DFT results

| Formula | Case | Theory | Remark | d(O–N) [Å] | Highest local vibrational mode frequency of the defect (harmonic, frozen host) [cm^-1] | net Bader charge of that oxygen atom [e] | net Bader charge of that nitrogen atom [e] |
|---|---|---|---|---|---|---|---|
| N_O defect in amorphous InGaZnO$_{4}$ | charge +1, as N bonded to an O, with O bonded to Zn at 2.00 Å, In at 2.19 Å, Zn at 2.23 Å, and N bonded to Zn at 1.92 Å, Ga at 2.02 Å, Zn at 2.02 Å | r2SCAN | a learned potential made the glass | 1.573 | 710 | -0.92 | -0.89 |